compound & symmetry & case & functional & remark & result \\
\hline
PbGe$_9$ (lead germanide) & Cm & - & OFR2 & - & density of states within about 0.2 eV of the Fermi energy 0.047 states/eV per atom \\
Ti-Ta-W-Ru compound TiTaWRu & P4mm & - & N12-SX & - & density of states within about 0.2 eV of the Fermi energy 0.331 states/eV per atom; mean Fermi velocity ⟨v$_F$⟩ 7.114 10⁵ m/s \\
Ba-Sr-Ca-Li compound BaSrCa$_2$Li & P4/mmm & on the lattice of BaSrCa2Cu & r2SCAN+SOC & - & density of states within about 0.2 eV of the Fermi energy 1.238 states/eV per atom \\
Ti4Mo & C2/m & - & DFT (LDA) & - & density of states within about 0.2 eV of the Fermi energy 1.395 states/eV per atom \\
Ca-Sc-Ir compound CaSc$_2$Ir$_3$ & P4/mmm & - & optB88-vdW & - & density of states within about 0.2 eV of the Fermi energy 0.412 states/eV per atom \\
TiFeO$_3$ (titanium iron oxide) & Amm2 & - & DFT (r2SCAN) & doubtful: the run may have ended in a false, metastable or unconverged electronic or spin state & density of states within about 0.2 eV of the Fermi energy 0.378 states/eV per atom; spin polarization around the Fermi energy -95.93 % \\
Ta2AlC & R3m & - & DFT (r2SCAN) & - & density of states within about 0.2 eV of the Fermi energy 0.305 states/eV per atom; mean Fermi velocity ⟨v$_F$⟩ 6.091 10⁵ m/s \\
Co3CuAl2 & P4mm & -3% biaxial strain in the (001) plane & optB88-vdW & - & density of states within about 0.2 eV of the Fermi energy 0.821 states/eV per atom; spin polarization around the Fermi energy -42.47 %; largest atomic spin magnetic moment 1.291 μ_B; E$_{strain}$ 9.918 meV per atom; mean in-plane stress (negative in compression) -4.247 GPa \\
Ti-Cr-Mn-Fe compound Ti$_2$CrMn$_2$Fe & C2/m & - & vdW-DF-cx & doubtful & density of states within about 0.2 eV of the Fermi energy 0.945 states/eV per atom; spin polarization around the Fermi energy 11.83 %; largest atomic spin magnetic moment 1.272 μ_B \\
ordered Sr$_{0.5}$Ca$_{0.5}$Br & R$\bar{3}$m & -1.5% uniaxial strain along [1-100] & DFT (r2SCAN) & - & density of states within about 0.2 eV of the Fermi energy 0.565 states/eV per atom; mean Fermi velocity ⟨v$_F$⟩ 3.153 10⁵ m/s; E$_{strain}$ 0.398 meV per atom; σ$_{uniaxial}$ (tensile > 0) -0.242 GPa \\
LaOsH$_6$ (lanthanum osmium hydride) & R$\bar{3}$m & - & SCAN+rVV10 & - & density of states within about 0.2 eV of the Fermi energy 0.155 states/eV per atom; spin polarization around the Fermi energy -81.14 %; largest atomic spin magnetic moment 0.882 μ_B \\
Hf-Au-Al compound HfAu$_2$Al & Fm$\bar{3}$m & - & DFT (LDA) & - & density of states within about 0.2 eV of the Fermi energy 0.295 states/eV per atom; mean Fermi velocity ⟨v$_F$⟩ 8.142 10⁵ m/s \\
Ca-Mg-Y compound Ca$_2$MgY & P4mm & - & DFT-PBEsol & - & density of states within about 0.2 eV of the Fermi energy 1.424 states/eV per atom; mean Fermi velocity ⟨v$_F$⟩ 1.876 10⁵ m/s; modulus of rigidity (Hill average) 13.27 GPa; Hill Young's modulus E$_H$ 33.92 GPa; second-order elastic constant C$_{11}$ 38.68 GPa; second-order elastic constant C$_{12}$ 15.86 GPa \\
In-Sn compound In$_4$Sn & C2/m & +1.5% biaxial strain in the (001) plane & DFT-PBEsol & - & density of states within about 0.2 eV of the Fermi energy 0.453 states/eV per atom; mean in-plane stress (negative in compression) 1.287 GPa \\
TiAg3 & P63/mmc & -2% biaxial strain in the (0001) plane & hybrid DFT (HSE06) & - & density of states within about 0.2 eV of the Fermi energy 0.439 states/eV per atom; spin polarization around the Fermi energy 12.88 %; largest atomic spin magnetic moment 1.520 μ_B \\
MoW3 & Immm & +1% biaxial strain in the (010) plane & SCAN+rVV10 & - & density of states within about 0.2 eV of the Fermi energy 0.451 states/eV per atom; mean Fermi velocity ⟨v$_F$⟩ 7.747 10⁵ m/s; E$_{strain}$ 4.844 meV per atom; mean in-plane stress (negative in compression) 5.200 GPa \\
CuSe (copper monoselenide) & Pmmn & - & DFT (LDA) & - & density of states within about 0.2 eV of the Fermi energy 0.475 states/eV per atom \\
W-Ni compound W$_2$Ni & Cmmm & on the lattice of W2Mo & hybrid DFT (HSE06) & - & density of states within about 0.2 eV of the Fermi energy 0.589 states/eV per atom \\
AgTeF$_6$ & Fm$\bar{3}$m & - & DFT-PBEsol & - & density of states within about 0.2 eV of the Fermi energy 0.161 states/eV per atom; modulus of rigidity (Hill average) 11.53 GPa; Hill Young's modulus E$_H$ 31.94 GPa; second-order elastic constant C$_{11}$ 92.28 GPa; second-order elastic constant C$_{12}$ 23.17 GPa; second-order elastic constant C$_{44}$ 4.32 GPa \\
LuIrSi3 & I4mm & - & DFT (r2SCAN) & - & density of states within about 0.2 eV of the Fermi energy 0.237 states/eV per atom \\
PtCu2Al & I-4m2 & - & hybrid DFT (HSE06) & - & density of states within about 0.2 eV of the Fermi energy 0.281 states/eV per atom; mean Fermi velocity ⟨v$_F$⟩ 10.21 10⁵ m/s \\
V-Mo-Cu compound V$_2$MoCu & P4/nmm & - & DFT (LDA) & - & density of states within about 0.2 eV of the Fermi energy 0.666 states/eV per atom \\
AuGaSn & F-43m & - & LDA (VWN) & - & density of states within about 0.2 eV of the Fermi energy 0.349 states/eV per atom; mean Fermi velocity ⟨v$_F$⟩ 10.52 10⁵ m/s \\
Ge$_7$C & Amm2 & -1.6% biaxial strain in the (001) plane & DFT (LDA) & - & density of states within about 0.2 eV of the Fermi energy 0.085 states/eV per atom; E$_{strain}$ 4.918 meV per atom; mean in-plane stress (negative in compression) -2.644 GPa \\